Calculated properties

r²SCAN with semicore states gives a Ga atom (bonded to 4 O at 1.82 to 1.87 Å) (the 3rd highest in coupling of 3 such) in low-density a-InGaZnO4 model with ρ = 5.53 g·cm⁻³ (defect-free, melt-quenched sample 1) (remark: such values missed their lab check; a learned potential made the glass) a NQCC C_Q for Ga-71 of 13.8 MHz.